Simulation summary

[PBEsol+DMFT] FePt3 (P4/mmm): largest long-lived d-shell local moment in the paramagnetic state = 2.914 Bohr magnetons, instantaneous d-shell moment (maximum over sites) = 3.054 Bohr magnetons
[PBEsol+DMFT] Cr₆GaAs (Pm3̄): largest long-lived d-shell local moment in the paramagnetic state = 0.198 Bohr magnetons, instantaneous d-shell moment (maximum over sites) = 1.972 Bohr magnetons
[PBEsol+DMFT] TaNbSn₂S₄Se₄ (P1̄): largest long-lived d-shell local moment in the paramagnetic state = 0.289 Bohr magnetons, instantaneous d-shell moment (maximum over sites) = 1.690 Bohr magnetons, quasiparticle mass enhancement factor m*/m_b = 1.107
[PBEsol+DMFT] Co₂Fe₂PdPtNi₂ (P2/m): largest long-lived d-shell local moment in the paramagnetic state = 2.516 Bohr magnetons, instantaneous d-shell moment (maximum over sites) = 2.751 Bohr magnetons
[PBEsol+DMFT] Ta₂NbVN₄ (Pmm2), neutral Nb vacancy (Vac_Nb), 32-atom simulation cell: largest long-lived d-shell local moment in the paramagnetic state = 0.337 Bohr magnetons, instantaneous d-shell moment (maximum over sites) = 1.720 Bohr magnetons
[PBEsol+DMFT] V₃C₂ (R3̄c): largest long-lived d-shell local moment in the paramagnetic state = 0.139 Bohr magnetons, instantaneous d-shell moment (maximum over sites) = 1.776 Bohr magnetons, quasiparticle mass enhancement factor m*/m_b = 1.223
[PBEsol+DMFT] Cs₂TlMnCl₆ (Fm3̄m): largest long-lived d-shell local moment in the paramagnetic state = 4.353 Bohr magnetons, instantaneous d-shell moment (maximum over sites) = 4.437 Bohr magnetons
[PBEsol+DMFT] VNbMo₂O₁₀ (P4mm), neutral H at an interstitial site (Hᵢ), 28-atom simulation cell: largest long-lived d-shell local moment in the paramagnetic state = 0.788 Bohr magnetons, instantaneous d-shell moment (maximum over sites) = 1.602 Bohr magnetons
[PBEsol+DMFT] Na₃Mn₂SbO₆ (C2/m): largest long-lived d-shell local moment in the paramagnetic state = 4.855 Bohr magnetons, instantaneous d-shell moment (maximum over sites) = 4.869 Bohr magnetons
[PBEsol+DMFT] SrHfO3 (R-3c), V substituting for Hf, 1 in 6: largest long-lived d-shell local moment in the paramagnetic state = 0.994 Bohr magnetons, instantaneous d-shell moment (maximum over sites) = 1.529 Bohr magnetons
[PBEsol+DMFT] TaV₂N (C2/m), (001) face, 11.3 Å thick film: largest long-lived d-shell local moment in the paramagnetic state = 1.425 Bohr magnetons, instantaneous d-shell moment (maximum over sites) = 2.336 Bohr magnetons, quasiparticle mass enhancement factor m*/m_b = 1.864
[PBEsol+DMFT] Ti2CO, (110) film, about 8 Å thick, with Ni for the outermost Ti: largest long-lived d-shell local moment in the paramagnetic state = 0.123 Bohr magnetons, instantaneous d-shell moment (maximum over sites) = 1.450 Bohr magnetons, quasiparticle mass enhancement factor m*/m_b = 1.249
[PBEsol+DMFT] ZrCo₄Au (F4̄3m), Co-site Al (Al_Co), 1 of 16 replaced: largest long-lived d-shell local moment in the paramagnetic state = 0.717 Bohr magnetons, instantaneous d-shell moment (maximum over sites) = 1.567 Bohr magnetons
[PBEsol+DMFT] RuCuO₄, film with its surfaces parallel to the (010) planes, ~9 Å slab cut parallel to the {100} planes of the tetragonal parent structure: largest long-lived d-shell local moment in the paramagnetic state = 0.438 Bohr magnetons, instantaneous d-shell moment (maximum over sites) = 1.753 Bohr magnetons, quasiparticle mass enhancement factor m*/m_b = 1.469
[PBEsol+DMFT] T′-phase lanthanum cuprate, La-site Na (Na_La), 1 of 10 replaced: largest long-lived d-shell local moment in the paramagnetic state = 0.018 Bohr magnetons, instantaneous d-shell moment (maximum over sites) = 0.422 Bohr magnetons
[PBEsol+DMFT] nickel aluminate (I4₁/amd), Al-site Ta (Ta_Al), 1 of 8 replaced: largest long-lived d-shell local moment in the paramagnetic state = 1.917 Bohr magnetons, instantaneous d-shell moment (maximum over sites) = 1.944 Bohr magnetons